According to HSE06 on r²SCAN+rVV10 geometries, a substrate-free ZrO2 film 4 cation layers thick, cut parallel to the (110) plane of the non-polar Pbcn crystal (Miller indices referred to a 5.0 × 5.6 × 5.2 Å cell, clean surface) (remark: not checked against measurements; the Pbcn crystal isn't quite a minimum; it may have no barrier to the lower form; only metastable; the k-mesh can miss a band edge) has a mean IE of the two faces of 6.88 eV, an electron affinity averaged over both surfaces of 1.59 eV and a computed E_g (counting any surface states) of 5.30 eV.
According to one-shot HSE06 on r²SCAN+rVV10 orbitals and geometries, a free-standing (010) slab of monoclinic (P21/c) HfO2 with 6 cation layers (H2O uptake: 4 per 26 Å² per face) (remark: this method missed its lab check; some molecules are loosely bound and turn easily; sensitive to the arrangement of H; the k-mesh can miss a band edge) has an IP (bulk VBM, average of both sides) of 6.35 eV.
According to HSE06 on r²SCAN+rVV10 geometries, a free-standing (001) film of 6 cation layers cut from polar orthorhombic (Pca21) Hf0.5Zr0.5O2 (polar axis c, Hf and Zr in alternate planes, with 1 × (O replaced by 2 Cl) on each face per 26 Å² cell, faces named by its polarization as cut) (remark: not checked against measurements; the film left that phase as it relaxed, and what it became depends on the search; the k-mesh can miss a band edge) has an ionization energy at the positive polar face of 8.19 eV, an ionization energy of the negative polar surface of 8.26 eV, an electron affinity (positive polarization face) of 3.93 eV, an electron affinity (negative polarization face) of 3.99 eV and a computed E_g (counting any surface states) of 4.27 eV.